Computed values

SevenNet-l3i5 (machine-learned potential) predicts that Zr3Ir2In3 (P-62m) has a wavenumber of the lowest-lying optical phonon at the Brillouin zone centre (negative if imaginary) of 60.35 cm^-1. EAM (force field) gives FePd3 (I4/mmm) a wavenumber of the lowest-lying optical phonon at the Brillouin zone centre (negative if imaginary) of 137.7 cm^-1. mBEEF gives ScIn3Se6 (R3m) (remark: doubtful: it includes the strain energy of another functional's geometry) a formation energy from the elements of -0.80 eV/atom. DFT (PBEsol) predicts that Ti2PtSi2 (Immm) has a wavenumber of the lowest-lying optical phonon at the Brillouin zone centre (negative if imaginary) of 131.3 cm^-1, an electron-phonon coupling constant λ of 0.376 and an electron mean free path λ (300 K) of 4.575 nm. PET-OMat-S (machine-learned potential) gives Au2InSnSb2 (R3m) a formation energy from the elements of -0.09 eV/atom. In experiments on unstrained Mn3Ga (tetragonal D0_22, I4/mmm), the saturation moment per atom is 0.25 μB (approximate value). DFT (PBEsol) predicts that tetragonal Mn3Ga (uniaxial strain ε = -2% along [001]) has a net magnetization of 0.37 Bohr magnetons per atom. r2SCAN+rVV10 gives YScNi4Ga2 (P-6m2) a formation energy from the elements of -0.56 eV/atom. DFT (PBEsol) predicts that CaMgTl2BrCl5 (P1) (at a pressure of 2 GPa) has an a-axis lattice constant of 6.887 angstrom, a lattice parameter b of 6.887 angstrom, a c-axis lattice parameter of 7.208 angstrom, a calculated density of 4.812 g/cm3, a mean NN distance of 2.626 angstrom and a minimum first-shell coordination distance d_min of Ca of 2.627 angstrom.